Simulation summary

ordered Sc0.75Ga0.25N (R-3m), mercury incorporated on the gallium sublattice (Hg_Ga), substituted fraction x = 1/4; PBE (remark: doubtful); total spin moment m_s of the cell: 0.430 Bohr magnetons; max. atomic spin moment m_s: 0.051 Bohr magnetons